{"formula": "amorphous form of InGaZnO4", "case": "In atom (bonded to 5 O; to 6 O without the defect; 2.36 Å from the defect) at an O vacancy holding one H (charge +1; as H on metal; the missing O was bonded to 3 In and 1 Zn; nearest metals In at 2.1 Å, In at 2.3 Å, In at 2.4 Å, Zn at 2.4 Å and Zn at 3.0 Å)", "xc": "r²SCAN", "remark": "such values missed their lab check, which had only other elements; a learned potential made the glass", "¹¹⁵In C_Q [MHz]": -136, "quadrupolar asymmetry parameter ηQ": 0.82}
{"formula": "Cu(acac)2 adsorbed on Al-terminated θ-CuAl2(001) precovered with 1.6 acac per nm²", "case": "1.83 nm² cell, acac: acetylacetonate", "xc": "rev-vdW-DF2", "remark": "the surface itself rearranges; the layer rearranges into a higher form than its reference, and a lower one may exist; it may split as it lands", "length of the longest Cu-O bond within the adsorbed species [Å]": 2.19}
{"formula": "gas-phase proton-transfer reaction PtCl2(CO)2 + CH3OH → Pt(CH3O)Cl(CO)2 + HCl", "xc": "transition-state theory with Eckart tunneling on PW6B95-D3(BJ)//ωB97X-D3(BJ)", "remark": "the same calculation in ωB97M-V missed its lab check on rates; one step's saddle wasn't found in DFT", "log10(k∞/cm³ molecule⁻¹ s⁻¹) at 100 °C": -28.2, "log10(k∞/cm³ molecule⁻¹ s⁻¹) at 200 °C": -25.3, "log10(k∞/cm³ molecule⁻¹ s⁻¹) at 300 °C": -23.3, "log10(k∞/cm³ molecule⁻¹ s⁻¹) at 400 °C": -22.0}
{"formula": "loss of one Cl atom from adsorbed TaCl5 to the surface, forming TaCl4* and Cl*, on Si-terminated TaSi2(10-12)", "xc": "optB88-vdW//rev-vdW-DF2", "remark": "the same calculation in rev-vdW-DF2 missed its lab check", "activation barrier relative to the adsorbed reactant [eV]": 0.27, "apparent activation energy relative to the gas-phase reactant [eV]": -1.39}
{"formula": "gaseous HfCl4(py)", "case": "py: pyridine", "xc": "PBE0-D3(BJ)", "molecular dipole moment [D]": 7.97, "HOMO level [eV]": -8.49, "computed H-L gap [eV]": 6.09, "zero-point vibrational energy [kJ mol⁻¹]": 252.4, "standard molar entropy at 298 K [J/(mol K)]": 497, "harmonic vibrational frequency of the most intense IR band [cm-1]": 367}
{"formula": "3-hexyne adsorbed on diamond(100)-(2×1), with one H on each dimer atom", "case": "coverage 0.99 per nm², intact", "xc": "HSE06-D3//r2SCAN+rVV10", "remark": "not checked against measurements", "adsorption energy (negative if bound) [eV]": -0.52}
{"formula": "vapor-phase conversion of HfI4 and SiH2Cl2 into HfClI3 and SiH2ClI by exchange of ligands", "xc": "r2SCAN-D4//ωB97X-D3(BJ)", "remark": "not checked against measurements", "ΔrH(298 K) [kJ mol⁻¹]": -0.6}
{"formula": "surface reaction SiH2I(a) → SiH2(a) + I(a) on the Si termination of hexagonal MoSi2(10-11)", "xc": "r2SCAN+rVV10//rev-vdW-DF2", "remark": "the same calculation in rev-vdW-DF2 missed its lab check; the surface itself rearranges", "activation barrier relative to the adsorbed reactant [eV]": 0.18}
{"formula": "interstitial O in a stack of orthorhombic Hf0.5Zr0.5O2 between W(001) electrodes with 6.0 more O per nm²", "case": "N = 7.5×10¹³ cm⁻², 1.9 Å from the electrode's outermost plane at interface 1", "xc": "LAK", "remark": "one site in one model; the defect moves or rebonds away from this site", "number of electrons transferred from the defect to the electrode (Bader)": -1.05, "Bader charge of the O atom [e]": -1.30}
{"formula": "the second intermediate in the aqueous cleavage of the Al-O bond of AlF2(H2O)-OAl(OH)2(H2O) (a cluster model of Al2O3) by H2O2 (keeping its O-O bond)", "case": "3 further explicit waters, etchant at 1 mol/L, a path on which the metal first binds the new group; at this point: with the bond whole and a new group other than water on the metal", "xc": "ωB97M-V/SMD//B3LYP-D4", "Wiberg bond order between the central Al and the leaving O": 0.41, "partial charge on the central Al from IAO population analysis [e]": 1.56, "IAO charge q(O) of the leaving atom [e]": -0.89}
{"formula": "otherwise clean Si(001)-2×1 with one P atom in the nearest like top site not bonded to the site", "case": "reaction SiH2* → SiH* + H* (decomposition of an adsorbed fragment; the group's H moves to a surface Si atom that is bonded to its site) bridging neighbouring atoms of two dimers in one row (Si and Si), 2.36 nm² surface cell", "xc": "RPBE//r2SCAN+rVV10", "remark": "r2SCAN+rVV10 missed its lab check on barriers; a structure isn't fully relaxed", "reverse reaction barrier [eV]": 0.80}
{"formula": "monoclinic HfO2", "case": "interstitial hafnium, net magnetization 0 μB (q = +4), 1 μB (q = +3)", "xc": "HISS", "remark": "an unsure charge correction; such barriers missed their lab check, and real ones can be far lower", "classical electron capture barrier at charge +4 from the configuration coordinate diagram [eV]": 1.04, "nonradiative electron capture barrier in the Marcus approximation, charge state +4 before capture [eV]": 0.92}
{"formula": "Al adatom on Al/Y-terminated D019 Al3Y(0001)", "case": "unreconstructed", "xc": "r²SCAN", "remark": "not checked against measurements; this ideal face wouldn't be stable in equilibrium", "effective formation energy E_f,eff at T = 300 °C, referenced to the stoichiometric bulk [eV]": -0.63}
{"formula": "3R-MoS2", "sg": "R3m, #160", "case": "boron at the sulfur position, lattice site of multiplicity 3 and Wyckoff letter a, bonded to 3 Mo, bond lengths averaging 2.40 Å", "xc": "DD-RSH-CAM", "highest stable defect charge state [e]": 0.00, "q_min (lowest stable charge state) [e]": -1}
{"formula": "substitutional F at the O site in a-InGaZnO with In:Ga:Zn = 1:1:2", "case": "O site originally coordinated by two Zn at 1.92 and 1.95 Å and one In at 2.11 Å", "xc": "HSE06", "remark": "a learned potential made the glass; not checked against measurements; one site in one model", "O-vacancy filling reaction energy vs. ½F2 (q_empty = 0, q_filled = +1, EF at CBM, favorable below zero) [eV]": -4.10, "O-vacancy filling reaction energy vs. ½F2 (q_empty = +2, q_filled = +1, EF at CBM, favorable below zero) [eV]": -4.37}
{"formula": "m-phase ZrO2 (P21/c) with a germanium content of 6.25% of all cations", "case": "cell and ions relaxed to zero stress, single Zr30Ge2O64 SQS cell", "xc": "r2SCAN+rVV10", "average clamped static dielectric constant": 19.7, "minimum principal static dielectric constant (clamped, constant strain)": 16.7, "intermediate principal static dielectric constant at constant strain": 20.3, "highest principal static k value at fixed strain": 22.3}
{"formula": "adsorbed Ni(CO)4 on NiAl(110) (mixed Al/Ni termination, CO precoverage 6.4 nm⁻²)", "case": "surface cell area 0.94 nm²", "xc": "rev-vdW-DF2", "remark": "this method missed its lab check on clean surfaces", "adsorption energy E_ads (negative = bound) [eV]": -0.33}
{"formula": "Si2N2O", "sg": "Cmc21", "case": "interstitial H, in the lowest form on its migration path", "xc": "PBEsol", "remark": "a rival form or path lies close; not checked against measurements", "relaxation volume ΔV_rel of the +1 charge state, Fermi energy at the valence band edge [Å^3]": -4.8, "defect relaxation volume in charge state +1 at EF = E_CBM [Å^3]": 5.6}
{"formula": "a shorted capacitor of tetragonal (P4mm) PbTiO3 (001) between SrO-ended SrRuO3(001) electrodes", "case": "21 cation planes thick, ending in TiO2, cubic perovskite SrRuO3 strained to fit the film, abrupt single-domain model, planes counted from the interface that the polarization points away from", "xc": "r2SCAN+rVV10", "remark": "not checked against measurements", "polar cation–anion off-centring along the film normal in cation layer 19 [Å]": 0.19, "polar cation–anion off-centring along the film normal in cation layer 20 [Å]": 0.23, "polar cation–anion off-centring along the film normal in cation layer 21 [Å]": 0.15}
{"formula": "carbon-depositing step CH2C* → CH2* + C* on silicon-terminated NbSi2(10-12)", "xc": "rev-vdW-DF2", "remark": "this method missed its lab check", "activation barrier relative to the adsorbed reactant [eV]": 1.19}
{"formula": "cassiterite (SnO2)", "case": "tin vacancy, charge -3, spin 1/2, about C1 symmetry, nucleus: Sn with 6 O at 2.04 to 2.08 Å, 3.97 Å from the atom with the most spin", "xc": "HSE06", "remark": "the isotropic part lacks core polarization", "Fermi contact term of the ¹¹⁹Sn hyperfine interaction [MHz]": 20.9, "axial component b of the tin-119 hyperfine tensor (A∥ = A_iso + 2b) [MHz]": -0.32}
{"formula": "the gas-phase protolysis SiHCl3 + CH3OH → SiHCl2OCH3 + HCl", "xc": "transition-state theory with Eckart tunneling on ωB97M-V//ωB97X-D3(BJ)", "remark": "this method missed its lab check on rates", "log10(k∞/cm³ molecule⁻¹ s⁻¹) at 100 °C": -21.4, "log10(k∞/cm³ molecule⁻¹ s⁻¹) at 200 °C": -19.9, "log10(k∞/cm³ molecule⁻¹ s⁻¹) at 300 °C": -18.9, "log10(k∞/cm³ molecule⁻¹ s⁻¹) at 400 °C": -18.2}
{"formula": "amorphous ternary oxide containing gallium and zinc in a mole ratio of 1 to 1", "case": "Ga atom (neighbours O at 1.84, 1.84, 1.85 and 1.95 Å; H at 1.96 Å; nearest metal Zn at 2.84 Å; 1.96 Å from the defect) at an O vacancy holding one H (charge 0; as H on metal; the missing O was bonded to 1 Ga and 2 Zn; nearest metals Ga at 1.6 Å, Zn at 1.7 Å, Zn at 2.3 Å, Ga at 3.2 Å and Ga at 3.4 Å)", "xc": "r²SCAN", "remark": "not checked against measurements; a learned potential made the glass; this method's Ga and In couplings were 30 to 70% too small in two measured radicals; the isotropic part lacks core polarization; this form is never the stable one in HSE06", "isotropic hyperfine parameter for ⁶⁹Ga [MHz]": -20.8, "smallest-magnitude principal value of the ⁶⁹Ga hyperfine tensor [MHz]": -16.4, "intermediate-magnitude principal value of the ⁶⁹Ga hyperfine tensor [MHz]": -22.6, "largest-magnitude principal value of the ⁶⁹Ga hyperfine tensor [MHz]": -23.5}
{"formula": "an isolated pair of neutral N and Ne atoms", "case": "lowest electronic state found, relative to the separate atoms", "xc": "scalar-relativistic MP2", "remark": "not checked against measurements", "pair potential V(r) at r = 0.07 Å [eV]": 9171.2, "pair potential V(r) at r = 0.1 Å [eV]": 5468.1, "pair potential V(r) at r = 0.125 Å [eV]": 3836.9, "pair potential V(r) at r = 0.15 Å [eV]": 2817.8, "pair potential V(r) at r = 0.2 Å [eV]": 1684.1, "pair potential V(r) at r = 0.25 Å [eV]": 1114.0}